Computed values

With r²SCAN+rVV10, we obtain for single Na atom on freestanding graphene with a V3 defect (remark: not checked against measurements) an activation energy for penetration of the sheet from the site where it lands of 1.77 eV.
Calculations on the reaction Si-O + H2O → Si-OH + H-O of one molecule with one Si-O bond in amorphous HfSiO4 (at one 1.61 Å bond picked as typical, with the attacked Si bonded to 4 O, and the leaving O to 1 Si and 2 Hf at angles of 96° and 159° to the bond, in the product) with r²SCAN+rVV10 (remark: a learned potential made the glass; other bonds change too; the attacked bond doesn't fully break) yield a distance between the attacked Si and the leaving O of 1.70 angstrom, a Si···O separation of the attacked centre and the guest molecule's O of 1.99 angstrom, a distance between the O of the molecule and the transferred H of 3.23 angstrom and a distance between the leaving-group oxygen and the transferring hydrogen of 0.98 angstrom.
Calculations on substitutional Ba on the Hf site (Ba_Hf) in ferroelectric orthorhombic HfO2 (in the growth that favours it most, with chemical potentials relative to the elements of -5.8 eV for Ba and -9.15 eV for Hf) with r²SCAN with HSE06 band edges + a polaron self-interaction correction (remark: not converged with the cell's size; not checked against measurements) yield a charge-state -1 formation energy (EF at the VB maximum) of 6.89 eV.
With DD-PBE0, we obtain for the N2 interstitial in amorphous InGaZnO4 with a low mass density of 5.53 g cm⁻³ (at a site beside a void where it rests at charge 0 as an N2 molecule, with N bonded to no metal, and N bonded to no metal, Fermi level at the conduction band minimum, against N2 gas) (remark: a learned potential made the glass; not checked against measurements; without dispersion; one site in one model) a formation energy in charge state 0 of 0.60 eV.
With HSE06 on r²SCAN geometries, we obtain for a Ga atom (neighbours O at 1.82, 1.83 and 1.92 Å; nearest metal Ga at 3.11 Å; 1.88 Å from the defect) with the most spin in its sphere at an O vacancy (charge +1; the missing O was bonded to 2 Ga and 1 Zn; nearest metals Ga at 1.9 Å, Ga at 1.9 Å, Ga at 3.5 Å, Ga at 3.6 Å and Zn at 3.6 Å) in amorphous ternary oxide containing gallium and zinc in a mole ratio of 1 to 1 (remark: not checked against measurements; a learned potential made the glass; the structure isn't a minimum in HSE06; this method's Ga and In couplings were 30 to 70% too small in two measured radicals; the isotropic part lacks core polarization; this form is never the stable one in HSE06) a ⁶⁹Ga Fermi-contact hyperfine constant of 1559 MHz, a gallium-69 principal hyperfine value of least magnitude of 1495 MHz, an intermediate-magnitude ⁶⁹Ga A-tensor principal component of 1496 MHz and a largest-magnitude principal value of the ⁶⁹Ga hyperfine tensor of 1688 MHz.
Calculations on layered hexagonal (held flat) AlN with B on 4.17% of the cation sites (stress-free, one quasi-random Al46B2N48 cell) with r2SCAN (remark: not checked against measurements) yield an energy difference from the wurtzite phase, E − E_wurtzite of 264.4 meV per formula unit.
With DLPNO-CCSD(T)/CBS//B3LYP-D4 plus ωB97M-V/SMD solvation, we obtain for the aqueous cleavage of the Si-Si bond of SiH3-SiH3 (a cluster model of silicon) by HF2⁻ with NH4⁺ (3 further explicit waters, etchant at 1 mol/L, its parts already together, associative path) (remark: this method missed its lab check; the change with temperature is unreliable) a base-10 logarithm of the per-bond Eyring rate in s⁻¹ at 80 °C and a pre-associated etchant concentration of 1 mol L⁻¹ of -4.4.
With rev-vdW-DF2, we obtain for SiH adsorbed on Mo(110) precovered with 10.7 O per nm² (1.12 nm² cell) (remark: the layer has a lower arrangement that the search missed) a net QTAIM charge on the adsorbate of -0.11 e, a change in work function due to adsorption of 0.06 eV and a highest unscaled harmonic adsorbate frequency ω_max of 2120 cm-1.
With CCSD(T)//ωB97X-D3(BJ), we obtain for the gas-phase ion-pair formation e⁻ + FeS2 → FeS⁺ + S⁻ + e⁻ (remark: not checked against measurements; a ground state's spin is unsure) a minimum energy thermochemically required for the reaction at 0 K of 8.71 eV.
With optB88-vdW//r²SCAN+rVV10, we obtain for BCl3 adsorbed on methylated amorphous SiO2 (a model of SiOCH), with 2.8 Si-CH3 and 1.4 OH per nm² (1.45 nm² cell) (remark: not checked against measurements; one patch of a glass that a learned potential made; the slab may have a lower form) a non-dissociative adsorption energy (negative if bound) of -0.46 eV.
With RPBE, we obtain for vanadium at a substitutional site in Ag (remark: the same calculation in PBEsol missed its lab check) an elastic dipole P, with Pij = P δij (positive for expansion of the host) of -0.8 eV.
Calculations on the gas-phase dissociative ionization e⁻ + GaCl3(thf) → GaCl2(thf) + Cl⁺ + 2 e⁻ (thf: tetrahydrofuran) with PBE0-D3(BJ)//ωB97X-D3(BJ) (remark: not checked against measurements) yield a minimum energy thermochemically required for the reaction at 0 K of 17.39 eV.